Calculated properties

process SiCl(NH<sub>2</sub>)(g) + e⁻ → Si(NH<sub>2</sub>)(g) + Cl⁺(g) + 2e⁻ / B2GP-PLYP-D3(BJ)//ωB97X-D3(BJ) (remark: not checked against measurements) / thermodynamic energy threshold E<sub>thr</sub> at 0 K: 17.34 eV
gas-phase dissociative electron attachment e⁻ + AlMe(OH) → AlMe + OH⁻ / B2GP-PLYP-D3(BJ)//ωB97X-D3(BJ) (remark: not checked against measurements) / thermodynamic energy threshold E<sub>thr</sub> at 0 K: 2.26 eV
the gas-phase ion-pair formation e⁻ + SiMeI2 → SiI2⁻ + CH3⁺ + e⁻ / CCSD(T)//ωB97X-D3(BJ) (remark: not checked against measurements) / thermodynamic energy threshold E<sub>thr</sub> at 0 K: 10.11 eV
the gas-phase dissociative electron attachment e⁻ + Si(NMe2)2(NEtMe) → Si(NMe2)(NEtMe) + NMe2⁻ / PBE0-D3(BJ)//ωB97X-D3(BJ) (remark: not checked against measurements) / thermodynamic energy threshold E<sub>thr</sub> at 0 K: 1.62 eV
dissociative electron attachment to gas-phase MoBr₂(CO)₂ yielding Br⁻ and MoBr(CO)₂ / CCSD(T)//ωB97X-D3(BJ) (remark: not checked against measurements; a ground state's spin is unsure) / thermodynamic energy threshold E<sub>thr</sub> at 0 K: 0.15 eV
gas-phase dissociative electron attachment e⁻ + In(tBu)2 → In(tBu) + tBu⁻ / r2SCAN-D4//ωB97X-D3(BJ) (remark: not checked against measurements) / thermodynamic energy threshold E<sub>thr</sub> at 0 K: 0.89 eV
gas-phase dissociative electron attachment e⁻ + GaHEt → GaEt + H⁻ / CCSD(T)//ωB97X-D3(BJ) (remark: not checked against measurements) / thermodynamic energy threshold E<sub>thr</sub> at 0 K: 0.89 eV
gas-phase dissociative ionization e⁻ + SnMe2(OH) → SnMe(OH) + CH3⁺ + 2 e⁻ / CCSD(T)//ωB97X-D3(BJ) (remark: not checked against measurements) / thermodynamic energy threshold E<sub>thr</sub> at 0 K: 11.02 eV
gas-phase ion-pair formation e⁻ + ZnMeF → ZnF⁻ + CH3⁺ + e⁻ / r2SCAN-D4//ωB97X-D3(BJ) (remark: not checked against measurements) / thermodynamic energy threshold E<sub>thr</sub> at 0 K: 11.35 eV
dissociative electron attachment to gas-phase GeH<sub>2</sub>Br<sub>2</sub> yielding GeHBr<sub>2</sub>⁻ + H / PBE0-D3(BJ)//ωB97X-D3(BJ) (remark: not checked against measurements) / thermodynamic energy threshold E<sub>thr</sub> at 0 K: 0.15 eV
the gas-phase dissociative electron attachment e⁻ + TiMeCl3 → TiCl3⁻ + CH3 / B2GP-PLYP-D3(BJ)//ωB97X-D3(BJ) (remark: not checked against measurements) / thermodynamic energy threshold E<sub>thr</sub> at 0 K: 0.31 eV
gas-phase dissociative electron attachment e⁻ + AuMe3(PMe3) → AuMe2(PMe3)⁻ (as loosely held pieces) + CH3 / ωB97M-V//ωB97X-D3(BJ) (remark: not checked against measurements) / thermodynamic energy threshold E<sub>thr</sub> at 0 K: 0.45 eV